Simulation summary

r2SCAN+D3(BJ)-ATM run on α′-gallium(III) sulfide [Cc, no. 9] finished: min. optical phonon freq. at Γ (imag. as negative) = 73.80 cm⁻¹, direction-averaged optical dielectric constant = 5.536, directionally averaged long-wavelength refractive index = 2.353 [expt.: Ga2S3 (γ, F-43m): electronic permittivity 5.8 (298 K, infrared reflectivity)]